We ran HSE on an Ag-on-Zn substitution in triclinic zinc nitride (ZnN<sub>6</sub>) [P1, No. 1] (1 in every 4 substituted) and found that its theoretical maximum bandgap in the neighbourhood of the Fermi energy is 3.541 eV, its theoretical energy gap between occupied and unoccupied states is 1.136 eV, its total spin moment m<sub>s</sub> of the cell is 1 μ_B and its maximum spin magnetic moment on a single atom is 0.368 μ_B.
We ran r²SCAN0 on Te substituting for Se (site 5 of 5) in SnGe5SSe5 [Pm] (1 in 10) and found that its theoretical maximum bandgap in the neighbourhood of the Fermi energy is 1.102 eV and its theoretical energy gap between occupied and unoccupied states is 1.102 eV.
We ran DFT-LDA on a vanadium-on-Cr substitution in rhombohedral magnesium indium chromium sulfide (Mg<sub>2</sub>InCr<sub>3</sub>S<sub>8</sub>) [R-3m, No. 166] (1 in every 6 substituted) (remark: not the ground state; doubtful: the run may have ended in a false, metastable or unconverged electronic or spin state) and found that its theoretical maximum bandgap in the neighbourhood of the Fermi energy is 0.266 eV and its theoretical energy gap between occupied and unoccupied states is 0.000 eV.
We ran HSE on a neutral Cl-on-Au antisite in a sheet of AgAuCl4 (36-atom cell) and found that its theoretical maximum bandgap in the neighbourhood of the Fermi energy is 2.444 eV and its theoretical energy gap between occupied and unoccupied states is 2.444 eV.
We ran HLE16 on a neutral Sb vacancy (site 1 of 4) in triclinic indium aluminum antimonide (In<sub>5</sub>Al<sub>2</sub>Sb<sub>7</sub>) [P1, No. 1] (calculated in a cell of 28 atoms) and found that its theoretical maximum bandgap in the neighbourhood of the Fermi energy is 0.264 eV and its theoretical energy gap between occupied and unoccupied states is 0.000 eV.
We ran M08-HX on a neutral Se vacancy (site 4 of 6) in BiSb5Se6Te3 [P1] (30-atom cell) (remark: doubtful) and found that its theoretical maximum bandgap in the neighbourhood of the Fermi energy is 1.966 eV and its theoretical energy gap between occupied and unoccupied states is 1.966 eV.
When a neutral Al vacancy in Ruddlesden-Popper Al<sub>2</sub>Gd<sub>2</sub>SrO<sub>7</sub> (calculated in a cell of 48 atoms) is calculated with HSE (remark: doubtful), the theoretical maximum bandgap in the neighbourhood of the Fermi energy is 4.716 eV, the theoretical energy gap between occupied and unoccupied states is 0.321 eV, the total spin moment m<sub>s</sub> of the cell is 53 μ_B and the maximum spin magnetic moment on a single atom is 6.936 μ_B.
When Co substituting for Ge in stannite Cu2HgGeS4 [I-42m] (1 in 5) is calculated with HSE, the theoretical maximum bandgap in the neighbourhood of the Fermi energy is 0.905 eV, the theoretical energy gap between occupied and unoccupied states is 0.000 eV, the total spin moment m<sub>s</sub> of the cell is 1 μ_B and the maximum spin magnetic moment on a single atom is 2.256 μ_B. Experiment gives undoped Cu2HgGeS4 (high-temperature orthorhombic, Pmn21) a band gap of 1.6 eV.